Calculated properties

r²SCAN gives Br1 I2 Pt1 (space group C2/c, #15) (+2% isotropic strain within the (001) plane) an E_strain of 1.609 meV/atom and an average in-plane normal stress (+ tensile, − compressive) of 0.392 GPa.

HSE06 predicts that Ag3 Al1 Pd4 (space group I4/mmm, #139) (with the lattice vectors of Pd4Zn3Al) has a density of states N(E) averaged over approximately E_F ± 0.2 eV of 0.249 states/eV per atom.

r²SCAN predicts that Cd1 Mg2 Te4 Zn1 (space group I-42m, #121) ((001) plane strained biaxially by +2%, remaining dimensions unchanged) has a theoretical band gap of 1.97 eV.

r²SCAN gives La1 O4 Y2 (space group Cmcm, #63) a K_0 of 150 GPa.

HSE06 predicts that BaSr3O3 (space group Imm2) (-1% biaxial strain in the (001) plane) has a theoretical band gap of 0.66 eV.

PBEsol predicts that C2 Cr3 N3 Ta2 (space group P3m1, #156) has a density of states N(E) averaged over approximately E_F ± 0.2 eV of 0.235 states/eV per atom.

PET-OMat-S (machine-learned potential) predicts that Ni3 Ti1 (space group R-3m, #166) (remark: without LO-TO splitting) has a top zone-centre optical mode of 284 cm-1.

GAM predicts that La1 Si3 (space group Pm-3m, #221) has a formation energy from the elements of -0.24 eV atom⁻¹.

PBEsol gives Li2 Sn2 Y1 (space group P4/nmm, #129) a ρ_calc of 5.361 g/cm3, a mean nearest-neighbor separation of 2.722 angstrom, a lattice parameter a of 4.342 angstrom, a cell parameter along the c axis of 11.18 angstrom and a mean radius of the first coordination shell around the lithium site of 2.649 angstrom.

rVV10 gives C1 O2 (space group C2/m, #12) (remark: doubtful: it includes the strain energy of another functional's geometry) a formation energy from the elements of -0.78 eV atom⁻¹.

SCAN predicts that Cu3 S3 Ta1 Te1 (space group R3m, #160) (+2% [1-100] uniaxial strain) (remark: doubtful) has a conduction-band effective mass of 1.11 m0.

HSE06 predicts that La1 Pb2 (space group Cmmm, #65) has a theoretical band gap of 0.00 eV.